DFT results

DFT (PBEsol) gives ZnO (space group P6₃mc) (wurtzite-type, equal biaxial tensile strain parallel to (101̄0), out-of-plane lattice parameter optimized) a mean in-plane true stress (at 0.8% biaxial strain) of 1.48 GPa, a mean in-plane true stress (at 2% biaxial strain) of 3.78 GPa, a mean in-plane true stress (at 4% biaxial strain) of 7.63 GPa, a mean in-plane true stress (at 6% biaxial strain) of 11.3 GPa, a mean in-plane true stress (at 8% biaxial strain) of 14.8 GPa and a mean in-plane true stress (at 10% biaxial strain) of 17.8 GPa.